Calculated properties

* Mg6HfZr2In3 in C2/m: r²SCAN D_calc 5.536 g/cm3, mean NN distance 3.067 angstrom, a-axis lattice constant 10.92 angstrom, b-axis lattice constant 6.140 angstrom, unit-cell parameter c 7.620 angstrom, angle between the a and c axes of the conventional cell 92.07 °